| Compound | Symmetry | Theory | Remark | ΔH_mix relative to ScOI (C2/m) and ScOBr (C2/m) [meV/atom] |
|---|---|---|---|---|
| Br1 I1 O2 Sc2 | C2/m | r2SCAN+D3(BJ) | doubtful: the cell and its end members may not have kept one structure | 13.49 |